When NbSeTe (P63mc) is calculated with LDA (remark: doubtful: it includes the strain energy of another functional's geometry), the ΔE relative to the P-6m2 ordered structure (35% unlike pairs) is -5.892 meV/atom.